Calculated properties

monoclinic MoAg3Br6Cl2 in C2/m by r²SCAN+U+rVV10 => Drude plasma energy ħΩ_p 1.32 eV, Fermi-surface rms average of v_F 1.57 ×10⁵ m/s, electrical resistivity times electron MFP 48.8 ×10⁻¹⁶ Ω m², smallest intraband plasma frequency 1.08 eV, maximum plasma frequency 1.67 eV, product of resistivity and electron mean free path along the most favourable axis 33.6 ×10⁻¹⁶ Ω m²
hexagonal Al3Ir2NiY3 in P-62m by r2SCAN => width of the energy range where the principal components of Re ε differ in sign 0.00 eV, mean imaginary part of the interband dielectric function from 800 to 2500 nm 41
Rb4P3 in Cmcm by r²SCAN+rVV10 => formation energy from the elements -0.50 eV/atom
tetragonal Zn3RhCa2Ge4 in P-4m2 by r2SCAN => ρλ along the worst axis 23.7 ×10⁻¹⁶ Ω m²